DFT results

We ran r²SCAN on CaMg2Au2 in I4/mmm, #139 and found that its V/N is 22 Å³ per atom.

We ran r²SCAN on SnGe11Si2 in R3m (at 2 GPa) and found that its volumetric strain is -2.537 %.

When cubic rubidium cadmium trifluoride in Pm-3m, #221 is calculated with PBEsol+D3(BJ), the median photon energy hν for optical transitions is 13.27 eV.

We ran DFT-LDA on Sc5Pt4Li in P4/mmm (-2.4% biaxial strain in the (001) plane, other dimensions held) and found that its density of states within about 0.2 eV of the Fermi energy is 0.814 states/eV per atom.